| formula | case | method | remark | E$_{seg}$ vs. substitutional solute in bulk Cu (E$_{seg}$ < 0: segregation favored) [eV] |
|---|---|---|---|---|
| Pd-doped Cu Σ5 (210)[001] symmetric tilt grain boundary (fcc) | replacing Cu at the most compressed boundary site, coverage of one solute atom per 0.86 nm² | r²SCAN | this method missed its lab check | 0.01 |